{"compound": "MgZn2O3", "space_group": "P-3m1", "system": "(11-20) surface, 6.0 Å film", "method": "DFT-r2SCAN", "surface energy per unit area [J/m^2]": 1.88}
{"compound": "Mg4O5V (001) surface", "space_group": "I4/m", "system": "4.2 Å slab", "method": "DFT-r2SCAN", "remark": "not the ground state", "surface energy per unit area [J/m^2]": 1.13}
{"compound": "Ag2CuIn4", "space_group": "C2/m", "system": "(001) surface, 10.8 Å film", "method": "HSE12s", "remark": "doubtful: it includes the strain energy of another functional's geometry", "surface energy per unit area [J/m^2]": 0.62}
{"compound": "NbAsO5", "space_group": "P4/n", "system": "(100) surface, 6.6 Å film", "method": "MS0", "remark": "doubtful: it includes the strain energy of another functional's geometry", "surface energy per unit area [J/m^2]": 0.88}
{"compound": "Rb2CuAuCl2Br4", "space_group": "I4/mmm", "system": "(100) surface, 11.1 Å film", "method": "DFT-HSE06", "remark": "doubtful: it includes the strain energy of another functional's geometry", "surface energy per unit area [J/m^2]": 0.09}
{"compound": "BaAgGa3", "space_group": "I4mm", "system": "(100) surface, 6.7 Å film", "method": "DFT (LDA)", "remark": "doubtful: it includes the strain energy of another functional's geometry", "surface energy per unit area [J/m^2]": 0.97}
{"compound": "ordered Mg0.5Hg0.5Te (11-20) surface", "space_group": "P3m1", "system": "9.2 Å slab", "method": "rev-vdW-DF2", "remark": "doubtful: it includes the strain energy of another functional's geometry", "surface energy per unit area [J/m^2]": 0.29}
{"compound": "ordered In0.4Al0.6N (100) surface", "space_group": "C2", "system": "10.9 Å slab", "method": "DFT-PBEsol", "surface energy per unit area [J/m^2]": 2.70}
{"compound": "CClO2Pb (110) surface", "space_group": "C2/m", "system": "16.6 Å slab", "method": "PET-MAD-S 1.6 (machine-learned potential)", "surface energy per unit area [J/m^2]": 0.27}
{"compound": "ferberite (FeWO4)", "space_group": "P2/c", "system": "(001) surface, 7.4 Å film", "method": "DFT-HSE06", "remark": "doubtful: it includes the strain energy of another functional's geometry", "surface energy per unit area [J/m^2]": 0.88}
{"compound": "Hf2S (10-11) surface", "space_group": "P6_3/mmc", "system": "8.4 Å slab", "method": "DFT-PBEsol", "surface energy per unit area [J/m^2]": 2.04}
{"compound": "Ga2ScZn2 (100) surface", "space_group": "I4/mmm", "system": "5.9 Å slab", "method": "MACE-MPA-0 (machine-learned potential)", "surface energy per unit area [J/m^2]": 1.12}
{"compound": "Au5Cu4Mg (110) surface", "space_group": "P4/mmm", "system": "9.0 Å slab", "method": "DFT-PBEsol", "surface energy per unit area [J/m^2]": 1.14}
{"compound": "Ca2SrZn2 (100) surface", "space_group": "Cmmm", "system": "6.6 Å slab", "method": "PBEsol+D3(BJ)", "remark": "doubtful: it includes the strain energy of another functional's geometry", "surface energy per unit area [J/m^2]": 0.84}
{"compound": "ordered Ga0.6Al0.4P0.8Sb0.2 (11-20) surface", "space_group": "R3m", "system": "5.9 Å slab", "method": "r2SCAN+SOC", "remark": "doubtful: it includes the strain energy of another functional's geometry", "surface energy per unit area [J/m^2]": 0.83}
{"compound": "MgPd2Sb", "space_group": "Fm-3m", "system": "(110) surface, 4.6 Å film", "method": "WC", "remark": "doubtful: it includes the strain energy of another functional's geometry", "surface energy per unit area [J/m^2]": 0.84}
{"compound": "Si4Ti3Zr2 (010) surface", "space_group": "P2_1/c", "system": "6.8 Å slab", "method": "DFT-HSE06", "remark": "doubtful: it includes the strain energy of another functional's geometry", "surface energy per unit area [J/m^2]": 2.54}
{"compound": "ordered Ta0.25Nb0.75As0.5P0.5 (010) surface", "space_group": "Cm", "system": "8.4 Å slab", "method": "PET-OMat-S (machine-learned potential)", "surface energy per unit area [J/m^2]": 2.38}
{"compound": "PtTa2 (100) surface", "space_group": "I4/mcm", "system": "12.7 Å slab", "method": "DFT-r2SCAN", "surface energy per unit area [J/m^2]": 2.75}
{"compound": "Ge3LaY (001) surface", "space_group": "Cmcm", "system": "6.0 Å slab", "method": "DFT-PBEsol", "surface energy per unit area [J/m^2]": 1.04}
{"compound": "LuO6ScY2 (010) surface", "space_group": "P2_1/c", "system": "5.5 Å slab", "method": "DFT-r2SCAN", "surface energy per unit area [J/m^2]": 1.49}
{"compound": "CoCu2Ni3 (11-20) surface", "space_group": "P3m1", "system": "3.7 Å slab", "method": "DFT-PBEsol", "surface energy per unit area [J/m^2]": 2.49}
{"compound": "CoFePt2 (100) surface", "space_group": "I4/mmm", "system": "3.8 Å slab", "method": "DFT-PBEsol", "surface energy per unit area [J/m^2]": 2.49}
{"compound": "rock-salt SbY (001) surface", "space_group": "Fm-3m", "system": "18.4 Å slab", "method": "r2SCAN+rVV10", "surface energy per unit area [J/m^2]": 0.73}
{"compound": "Ag2CdSiSeTe3", "space_group": "Cm", "system": "(010) surface, 8.8 Å film", "method": "DFT-PBEsol", "surface energy per unit area [J/m^2]": 0.37}
{"compound": "AgIn4 (100) surface", "space_group": "I4/m", "system": "3.4 Å slab", "method": "PET-OMAD-S (machine-learned potential)", "surface energy per unit area [J/m^2]": 0.62}
{"compound": "LaZn4", "space_group": "Cmcm", "system": "(100) surface, 9.4 Å film", "method": "DFT-PBEsol", "surface energy per unit area [J/m^2]": 1.17}
{"compound": "Pd4VW (110) surface", "space_group": "P4/mmm", "system": "5.8 Å slab", "method": "DFT-r2SCAN", "surface energy per unit area [J/m^2]": 2.19}
{"compound": "AlO8ScTa2 (010) surface", "space_group": "Cmmm", "system": "10.1 Å slab", "method": "SOGGA", "remark": "doubtful: it includes the strain energy of another functional's geometry", "surface energy per unit area [J/m^2]": 0.55}
{"compound": "Mo6Nb3W (100) surface", "space_group": "P2_1/m", "system": "15.0 Å slab", "method": "PET-OMAD-S (machine-learned potential)", "surface energy per unit area [J/m^2]": 3.12}
{"compound": "Ru", "space_group": "R-3m", "system": "(11-20) surface, 5.4 Å film", "method": "DFT-r2SCAN", "surface energy per unit area [J/m^2]": 3.37}
{"compound": "Fe3Ni2Pt (100) surface", "space_group": "Pmma", "system": "3.6 Å slab", "method": "MACE-MPA-0 (machine-learned potential)", "surface energy per unit area [J/m^2]": 2.03}